{"formula": "GaAl₃N₃Sb", "sg": "P3m1", "case": "2D sheet, 1 layer thick", "xc": "r2SCAN+rVV10", "formation energy [eV/atom]": -1.0}
{"formula": "HfTi₂SiO₈", "sg": "Imm2", "xc": "LAK", "remark": "doubtful: it includes the strain energy of another functional's geometry", "formation energy [eV/atom]": -3.3}
{"formula": "δ′-SrSiO3", "sg": "P21/c", "xc": "vdW-DF-cx", "remark": "doubtful: it includes the strain energy of another functional's geometry", "formation energy [eV/atom]": -3.2, "experiment": "SrSiO3 (C2/c): formation enthalpy -1601 kJ/mol (298 K)"}
{"formula": "Ta₃Nb₂VAs₃P₃", "sg": "C2", "xc": "SCAN", "remark": "doubtful: it includes the strain energy of another functional's geometry", "formation energy [eV/atom]": -0.8}
{"formula": "Nb4CoNi5Al2", "sg": "Amm2", "xc": "optB88-vdW", "remark": "doubtful: it includes the strain energy of another functional's geometry", "formation energy [eV/atom]": -0.3}
{"formula": "Mg₂CdSc₆In₃", "sg": "C2/m", "xc": "r2SCAN+D3(BJ)-ATM", "formation energy [eV/atom]": -0.4}
{"formula": "In₂Sb₄O₈BrCl", "sg": "I4/mmm", "xc": "revTPSS", "formation energy [eV/atom]": -1.4}
{"formula": "ZrTi₃Ta₂Ge₄", "sg": "Amm2", "xc": "PET-OMat-S (machine-learned potential)", "formation energy [eV/atom]": -0.6}
{"formula": "Sr₄Ag", "sg": "I4/m", "xc": "PBEsol", "formation energy [eV/atom]": -0.1}
{"formula": "PdRh₃Ni₄As₂P₂", "sg": "I4mm", "xc": "r2SCAN", "formation energy [eV/atom]": -0.5}
{"formula": "CsCoF₃", "sg": "P6₃/mmc", "xc": "r2SCAN", "remark": "doubtful: the run may have ended in a false, metastable or unconverged electronic or spin state", "formation energy [eV/atom]": -2.5}
{"formula": "AuBS₂", "sg": "P2₁", "xc": "PET-OMat-S (machine-learned potential)", "formation energy [eV/atom]": -0.1}
{"formula": "CdHg2Zn3Te6", "sg": "P31m", "xc": "MACE-MPA-0 (machine-learned potential)", "formation energy [eV/atom]": -0.4}
{"formula": "Ti4NiGaN2", "sg": "P-6m2", "xc": "PET-OMat-S (machine-learned potential)", "formation energy [eV/atom]": -1.1}
{"formula": "beta-Mg₂SiO₄", "xc": "MACE-MPA-0 (machine-learned potential)", "formation energy [eV/atom]": -2.9, "experiment": "formation enthalpy -2139 kJ/mol (wadsleyite, 298 K)"}
{"formula": "VRu₈", "sg": "I4/mmm", "xc": "HSE06", "remark": "doubtful: it includes the strain energy of another functional's geometry", "formation energy [eV/atom]": 0.1}
{"formula": "Sc4Pd2AuIn", "sg": "R-3m", "xc": "r2SCAN+SOC", "remark": "doubtful: it includes the strain energy of another functional's geometry", "formation energy [eV/atom]": -0.8}
{"formula": "ZrTi₃Te₈", "sg": "R-3m", "xc": "HSE06+D3(BJ)", "remark": "doubtful: it includes the strain energy of another functional's geometry", "formation energy [eV/atom]": -0.8}
{"formula": "Zr₄Rh₄Sb₃As", "sg": "P-43m", "xc": "GAM", "formation energy [eV/atom]": -0.6}
{"formula": "NiAu₈", "sg": "I4/mmm", "xc": "mBEEF", "remark": "doubtful: it includes the strain energy of another functional's geometry", "formation energy [eV/atom]": 0.0}
{"formula": "As9Se4S2", "sg": "P-1", "xc": "MACE-MPA-0 (machine-learned potential)", "remark": "doubtful: it includes the strain energy of another functional's geometry", "formation energy [eV/atom]": 0.0}
{"formula": "Cu₃SbTe₄", "sg": "I-42m", "xc": "PBEsol", "formation energy [eV/atom]": 0.0}
{"formula": "Cs2Sb", "sg": "Pnma", "xc": "N12", "remark": "doubtful: it includes the strain energy of another functional's geometry", "formation energy [eV/atom]": -0.3}
{"formula": "GeSiO4", "sg": "P-421m", "xc": "LDA", "remark": "doubtful: it includes the strain energy of another functional's geometry", "formation energy [eV/atom]": -2.6}